Simulation summary

Crystal	Case	Functional	Remark	Result
gaseous MoO(OtBu)	name: (tert-butoxo)oxomolybdenum	ωB97M-V//ωB97X-D3(BJ)	not checked against measurements	adiabatic ionization potential 7.40 eV
amorphous WO3 with 4.1 OH per nm² (a model of tungsten's native oxide)	reaction C3H9OSi* + H2 → C3H10OSi + H* at a full inhibitor layer of (dimethylamino)trimethylsilane (bound by SiMe3(NMe2) + H* → SiC3H9* + C2H7N; 2.7 per nm²), 1.46 nm² cell	ωB97M-V//r²SCAN+rVV10	r2SCAN+rVV10 missed its lab check on layers' densities and losses; one patch of a glass that a learned potential made	surface reaction barrier starting from the adsorbed state 2.49 eV; energy of the transition state with respect to the separated reactants 2.39 eV; final-state energy with products adsorbed, relative to reactants at infinite separation 1.42 eV; reaction energy from the separated reactants to the separated products 1.77 eV; E_des of the gaseous product 0.35 eV
decomposition of chemisorbed or physisorbed CH3CCHC(CH3)O to surface-bound CH3CCHCCH3 and O on Al/Ir-terminated IrAl(110)	-	harmonic transition-state theory on RPBE//rev-vdW-DF2	-	decadic logarithm of the forward rate coefficient in s⁻¹ at 200 °C 6.3; decadic logarithm of the forward rate coefficient in s⁻¹ at 300 °C 7.4; decadic logarithm of the forward rate coefficient in s⁻¹ at 400 °C 8.2; log10 kb (s⁻¹ per site, unit coverages) at 300 °C 2.3
a 6-atom Co cluster on graphene	lowest heaped or upright form	r²SCAN+rVV10	-	minimum Co–Co distance within the cluster 2.26 Å; closest contact with a surface C atom 2.11 Å; sum of the Bader charges of the cluster atoms 0.89 e; cluster net spin magnetic moment from Hirshfeld analysis 12.7 μ_B; adhesion energy from a single-point free-cluster reference at the supported geometry (positive if bound) 1.39 eV
aqueous cleavage of the Si-O bond of Si(C3H7)(OH)2-OSiH3 (a cluster model of a low-k film or a silane's monolayer) by water (helped by H3PO4)	plus 3 explicit H2O, etchant conc. 1 M, proceeding associatively	PBE0-D3(BJ)/SMD//B3LYP-D4	this method missed its lab check; the change with temperature is unreliable	base-10 logarithm of the per-bond Eyring rate in s⁻¹ at 80 °C and an etchant concentration of 1 mol L⁻¹ -2.4; base-10 logarithm of the per-bond Eyring rate in s⁻¹ at 160 °C and an etchant concentration of 1 mol L⁻¹ -1.5
α-cristobalite SiO2(101) slab with 4.9 single Si–OH groups per square nanometer of surface	reaction O-H* + NbF5 → O-NbF4* + HF (first ligand exchange), lateral cell size 1.63 nm²	rev-vdW-DF2//r²SCAN+rVV10	not checked against measurements	ΔE_ads of the pre-reaction complex (negative when bound) -1.06 eV; reaction energy from separated reactants to separated products 0.02 eV; energy of reaction ΔEr at the most favourable site studied (reactants and products both separated) -0.49 eV; energy change on going from infinitely separated reactants to surface-bound products, before any desorb -0.91 eV; E_des of the gas-phase product 0.92 eV
clean (0001) surface of ruthenium	reaction Ru(EtCp)(dmpd) → C14H19Ru* + H* (by C-H scission; Ru(EtCp)(dmpd) = (2,4-dimethylpentadienyl)(ethylcyclopentadienyl)ruthenium) at a full inhibitor layer of acetic acid (bound by AcOH → C2H3O2* + ½ H2; 7.6 per nm²), less one molecule per cell,, 1.57 nm² surface unit cell, gas-phase pressure of 10 Pa	transition-state theory on rev-vdW-DF2//r²SCAN+rVV10	not checked against measurements; a product has no bond to the surface, and might desorb; with estimated vibrations	common logarithm of the rate coefficient for the reverse process (per second) at 250 °C 6.9
a single W adatom at a close-packed step of Mo(110)	-	r²SCAN+rVV10	this method missed its lab check on metal adatoms; the slab's magnetism may be an artefact	adsorption energy at the base of the step, with respect to an isolated atom (negative means binding) -7.143 eV
cleavage of the Rh(NH2)(OAc)–OAc bond in gas-phase Rh(NH2)(OAc)2	-	r²SCAN-D4//ωB97X-D3(BJ)	not checked against measurements	BDE at 0 K 3.26 eV
the aqueous cleavage of the B-F bond of [B(OH)2F-F]⁻ by water	3 further explicit waters, in pure water, dissociative path	ωB97M-V/SMD//B3LYP-D4	this method missed its lab check	activation free energy at 25 °C (largest rise from the reactants or any earlier minimum) 58.0 kJ mol⁻¹; log10(k_Eyring/s⁻¹) per bond at 25 °C in pure water 2.6
non-crystalline Ga2O3	O atom (of those within 4 Å) whose 1s level changes most at an O vacancy (charge 0)	LAK ΔSCF on r²SCAN geometries	not checked against measurements; a learned potential made the glass; some sites include a lasting rearrangement of the glass	avg. ΔBE(O 1s) (17 sites, vs. mean O BE of the defect-free film) 0.00 eV; lowest O 1s core-level shift among 17 sites, relative to the mean O 1s binding energy of the defect-free film -0.89 eV; maximum ΔEB(O 1s) over 17 sites, referenced to the mean for O in the defect-free film 0.75 eV; 1σ width of the O 1s core-level shift (CLS) distribution for 17 sites 0.57 eV; mean O 1s binding energy of the 12 sites bound to 3 Ga minus that of all O atoms in the defect-free film 0.03 eV; mean O 1s binding energy of the 3 sites bound to 4 Ga minus that of all O atoms in the defect-free film 0.43 eV
O vacancy occupied by two H in amorphous In-Ga oxide with In:Ga = 2:1	averaged across sites	DFT (r2SCAN)	a learned potential made the glass; not checked against measurements; in r2SCAN it would probably ionise first at most sites	minimum one-step diffusion barrier for H hopping between metal neighbors in the 0 charge state 0.92 eV
aluminum and niobium co-doped Hf0.5Zr0.5O2, monoclinic P21/c polymorph, 12.5% and 12.5% of cation sites respectively	cell and ions relaxed to zero stress, single Hf12Zr12Al4Nb4O64 SQS cell	HSE06 on r²SCAN+rVV10 geometries	not checked against measurements	ΔE relative to the polar Pca2_1 phase -63.6 meV per formula unit
amorphous Al2O3 with 7.2 F per nm²	ligand transfer F* + HCl → Cl* + HF, which hands Cl to a top Al atom (originally bonded to 2 O and 2 F), 1.11 nm² cell	RPBE//r²SCAN+rVV10	not checked against measurements; one patch of a glass that a learned potential made; the surface is metastable, as it has a lower form	ΔE_ads before reaction (negative if bound) -0.20 eV; reaction energy from the separated reactants to the separated products 0.29 eV; E(adsorbed products) − E(separated reactants) 0.19 eV; desorption energy of the volatile product 0.09 eV
self-trapped holes (a peroxide at charge +2) in amorphous In-Zn oxide (In:Zn = 2:1)	mean over sites at the top of the valence band	HSE06 (relaxed in HSE06)	a learned potential made the glass; not checked against measurements, and a related check on crystals missed	transition level ε(+2/0) measured down from the CBM 1.12 eV; transition level ε(+2/+1) measured down from the CBM 0.65 eV; transition level ε(+1/0) measured down from the CBM 1.61 eV; transition level ε(+2/0) measured from the VBM 0.87 eV; transition level ε(+2/+1) measured from the VBM 1.34 eV; transition level ε(+1/0) measured from the VBM 0.37 eV
formation of Mo(NH)F3* and H* from Mo(NH2)F3* on the Mo/N-terminated β-Mo2N(001) slab	-	harmonic transition-state theory on RPBE//rev-vdW-DF2	the program warned about an electronic state	decadic logarithm of the forward rate coefficient in s⁻¹ at 200 °C 1.8; decadic logarithm of the forward rate coefficient in s⁻¹ at 300 °C 3.8; decadic logarithm of the forward rate coefficient in s⁻¹ at 400 °C 5.2; log10 kb (s⁻¹ per site, unit coverages) at 300 °C 1.6
reaction CH3C(C)C(CH)CH3* → CH3C(C)C(C)CH3* + H* on Ru/Si-terminated CsCl-type RuSi(110)	-	r²SCAN+rVV10//rev-vdW-DF2	not checked against measurements	ΔE of reaction with adsorbates at infinite separation 0.04 eV
the reaction CH2N* → HCN* + H* on Al-terminated Al3Ti(110)	-	rev-vdW-DF2	not checked against measurements	ΔE of reaction with adsorbates at infinite separation 0.63 eV
the aqueous oxidation of the Ge-Si bond of Ge(GeH3)2(OH)-SiH3 (a cluster model of SiGe) by HO2⁻	3 further explicit waters, etchant at 1 mol/L, multistep oxidation	PBE0-D3(BJ)/SMD//B3LYP-D4	this method missed its lab check	complexation free energy at 25 °C (reactant complex minus separated reactants) 3.2 kJ mol⁻¹; G_rel of the 1st TS (forming Si–O bond, 25 °C, zero at separated reactants) 27.8 kJ mol⁻¹; free energy of INT1 (bond still intact) relative to isolated reactants at 25 °C 8.1 kJ mol⁻¹; ΔG of IM2 relative to isolated reactants at 25 °C (bond broken, vacated site empty) 5.7 kJ mol⁻¹; Gibbs energy of the third transition state relative to the separated reactants (Ge-O forms and O-O breaks, 25 °C) 25.4 kJ/mol; product-complex free energy at 25 °C, referenced to the free reactants -426.6 kJ mol⁻¹
gaseous MoBr5	name: molybdenum pentabromide	ωB97X-D3(BJ)	-	shortest Mo–Br bond length (central atom to ligand) 2.305 Å; largest Mo–Br separation between centre and ligand 2.403 Å; smallest Br–Mo–Br valence angle 85 degrees; maximum bond angle θ(Br-Mo-Br) 148 degrees
polar orthorhombic Hf0.5Zr0.5O2 (space group 29) with cation-site Gd at 12.5% and compensating O vacancies on 3.12% of the O sublattice	ε_biax = -2%, (001) film, one Hf14Zr14Gd4O62 SQS, monodomain, axes: 1 long, 3 along P (P = 0 in fluorite)	DFT (PBEsol)	not checked against measurements	effective piezoelectric coefficient d33,f of a clamped film along the film normal -0.89 pm/V
elemental silicon	arsenic-nitrogen pair (As(Si)–N(i)), charge +1, spin 1/2, about C1 symmetry, nucleus: Si with 1 N at 1.74 Å and 3 Si at 2.29 to 2.63 Å, with the most spin	hybrid DFT (HSE06)	this charge is never the stable one; the isotropic part lacks core polarization	²⁹Si isotropic hf coupling (Axx + Ayy + Azz)/3 -176 MHz; silicon-29 dipolar hyperfine coupling constant (A∥ − A_iso)/2 -49.6 MHz
non-crystalline InGaZnO4	O atom (bonded to 3 In and 1 Ga; 2.58 Å from the defect) at an O vacancy (charge +2; the missing O was bonded to 3 In and 1 Zn; nearest metals In at 2.2 Å, Zn at 2.3 Å, In at 2.4 Å, In at 2.6 Å and Ga at 3.1 Å)	DFT (r2SCAN)	not checked against measurements; a learned potential made the glass; without the cell's charged background, about 0.2 eV higher per unit of positive charge; with the core hole its sign may differ	initial-state O 1s core-level binding energy shift relative to the O average in the defect-free film 0.68 eV; change in the atom's initial-state O 1s binding energy on introducing the defect 0.48 eV
aqueous-phase [MnF3(H2O)3]−	distorted octahedral, sextet	ωB97M-V/SMD//B3LYP-D4 with no outer waters	-	Mn charge in Knizia's intrinsic atomic orbital scheme 1.45 e; average IAO charge per F ligand -0.83 e; ⟨q_IAO⟩ of the H₂O ligands 0.01 e; intrinsic atomic orbital (IAO) charge of the most positive hydrogen 0.419 e; spin population ρs(Mn) 4.78